According to DFT (r2SCAN), AgCu7O4 [C2/m] (remark: doubtful: the cell and its end members may not have kept one structure) has a Cu2O–Ag2O mixing energy (Cmcm endmembers as reference) of 5.385 meV/atom.